{"compound": "barium titanium oxide", "space_group": "P21/m", "system": "(001) surface plane, 6.3 Å thick layer", "method": "hybrid DFT (HSE06)", "electron affinity [eV]": 0.97, "observed": "BaTiO3 (phase not stated): electron affinity 3.82 eV (conduction band minimum relative to vacuum)"}
{"compound": "WMo2S5Te", "space_group": "Cm", "system": "two-dimensional structure, layer count 1", "method": "MGGAC", "computed band gap [eV]": 1.61}
{"compound": "HfTa6Mo2", "space_group": "C2/m", "method": "SCAN+rVV10", "density of states within about 0.2 eV of the Fermi level [states/eV per atom]": 0.988}
{"compound": "Mg2Cd3S4Te", "space_group": "I-4m2", "system": "Ag_Cd (next to 4 S), 1 out of 15", "method": "DD-r2SCANH", "remark": "doubtful: the k-mesh, or the interpolation on it, may be too coarse", "computed widest gap near the Fermi level [eV]": 1.681, "net spin moment of the cell [μB]": 1}
{"compound": "AuSn", "space_group": "Pnma", "system": "(100) surface plane, 13.0 Å thick layer", "method": "r2SCAN+rVV10", "work function [eV]": 4.57}
{"compound": "Fe2Co2PtNi", "space_group": "P-3m1", "system": "(10-10) surface plane, 7.0 Å thick layer", "method": "hybrid DFT (HSE06)", "remark": "doubtful: the cells may differ in a second way, such as a distortion that only some of them made, so their differences needn't come from the stated change", "work function [eV]": 4.62}
{"compound": "antiperovskite Sr3SnO", "space_group": "Pm-3m", "system": "Y_Sr, 1 out of 21", "method": "r2SCAN+SOC", "computed gap between filled and empty levels [eV]": 0.000}
{"compound": "WPt12", "space_group": "Im-3", "method": "DFT-PBEsol", "volume [Å³ per atom]": 15.6}
{"compound": "Ti4Ir2Co", "space_group": "R-3m", "method": "DFT (LDA)", "density of states within about 0.2 eV of the Fermi level [states/eV per atom]": 0.981, "spin polarisation near the Fermi level [%]": 13.44, "largest spin moment on one atom [μB]": 0.305}
{"compound": "Sn2Ge2Si3", "space_group": "Cm", "system": "neutral Sn vacancy (next to 3 Si and 1 Sn), 42-atom cell", "method": "DFT-PBEsol", "computed gap between filled and empty levels [eV]": 0.000}
{"compound": "TiCoSi", "space_group": "P21/m", "system": "(010) surface plane, 7.3 Å thick layer", "method": "DFT (LDA)", "density of states within about 0.2 eV of the Fermi level [states/eV per atom]": 0.901}
{"compound": "ZrPdSi", "space_group": "Pnma", "system": "Sc_Zr, 1 out of 8", "method": "DFT-PBEsol", "substitution energy [eV]": 0.16}
{"compound": "Hf2Au3", "space_group": "P4/nmm", "system": "(100) surface, 8.8 Å film", "method": "DFT (LDA)", "density of states within about 0.2 eV of the Fermi level [states/eV per atom]": 0.583}
{"compound": "SrCuO2", "system": "slab model of the (100) surface, ≈9 Å thick, Cu → Ni substitution at the outermost Cu sites", "method": "optB88-vdW", "work function [eV]": 2.21}
{"compound": "Ba2Bi", "space_group": "I4/mmm", "method": "DFT-PBEsol", "energy of formation [eV per atom]": -0.82}
{"compound": "cadmium diarsenide", "space_group": "I4122", "system": "Au_As, 1 out of 16", "method": "DFT (r2SCAN)", "lattice constant a [Å]": 8.073, "lattice constant c [Å]": 4.696, "mean distance from the doped site to its 4 nearest neighbours [Å]": 2.675, "change in volume per atom [%]": 0.258}
{"compound": "MnCoO4", "space_group": "Imma", "system": "(110) surface plane, 6.0 Å thick layer", "method": "DFT-PBEsol", "remark": "doubtful", "surface energy [J/m²]": 0.90}
{"compound": "AuCuSi2", "space_group": "P2/m", "system": "neutral Au-on-Si antisite, 32-atom cell", "method": "DFT-PBEsol", "mean outward shift of the defect site's first shell of neighbours [Å]": 0.114, "largest shift of a host atom [Å]": 0.337}
{"compound": "RbTl2TaSe4", "space_group": "I-42m", "method": "DFT-PBEsol", "volume [Å³ per atom]": 31.4}
{"compound": "LaPdAuIn", "space_group": "R3m", "system": "Li_Au, 1 out of 8", "method": "hybrid DFT (HSE06)", "density of states within about 0.4 eV of the Fermi level [states/eV per atom]": 0.498}
{"compound": "Ni3Cu4", "space_group": "I4/mmm", "system": "neutral Ni_Cu (site 1 of 2), calculated in a cell of 35 atoms", "method": "r2SCAN+rVV10", "remark": "doubtful", "net spin moment of the cell [μB]": 7.361}
{"compound": "RaIrPtSe5O", "space_group": "P1", "method": "DFT (r2SCAN)", "remark": "doubtful: the cell and its end members may not have kept one structure", "energy of mixing from RaIrPtO6 and RaIrPtSe6 in the P312 structure [meV/atom]": -32.67}
{"compound": "Fe3Pt2Ni", "space_group": "C2/m", "method": "GAM", "net moment [μB per atom]": 1.70}
{"compound": "Ca2Zn3Al", "space_group": "Cm", "method": "TASK", "density of states within about 0.4 eV of the Fermi level [states/eV per atom]": 0.379}
{"compound": "tetragonal spinel ZnV2O4", "system": "Sn_V, 1 out of 8", "method": "DFT-PBEsol", "substitution energy [eV]": 2.98}
{"compound": "hafnium tritelluride", "space_group": "P21/m", "method": "HSE06+D3(BJ)", "density of states within about 0.4 eV of the Fermi level [states/eV per atom]": 0.191}
{"compound": "MgCdS2", "space_group": "R3m", "system": "(11-20) surface, 8.1 Å film", "method": "DFT (r2SCAN)", "ionization potential [eV]": 6.41}
{"compound": "Ti4Nb4Rh", "space_group": "I4/mmm", "system": "Ta_Nb, 1 out of 12", "method": "SOGGA", "remark": "doubtful: it includes the strain energy of another functional's geometry", "substitution energy [eV]": 0.08}
{"compound": "YZr2Ga", "space_group": "Cmcm", "method": "rMS-RPBEl", "remark": "doubtful: it includes the strain energy of another functional's geometry", "energy of formation [eV per atom]": -0.35}
{"compound": "Zn2HfO4", "space_group": "C2/m", "method": "hybrid DFT (HSE06)", "lattice constant a [Å]": 11.18, "lattice constant b [Å]": 3.246, "lattice constant c [Å]": 5.185, "density [g/cm³]": 6.891, "mean distance to the nearest neighbour [Å]": 1.952, "β of the conventional cell [°]": 107.0}
{"compound": "Mg2Pd2In3", "space_group": "C2/m", "system": "(100) surface plane, 4.6 Å thick layer", "method": "r2SCAN+SOC", "work function [eV]": 3.91}
{"compound": "VZn3Ga3", "space_group": "R-3m", "system": "Al_Zn, 1 out of 12", "method": "hybrid DFT (HSE06)", "substitution energy [eV]": 0.11}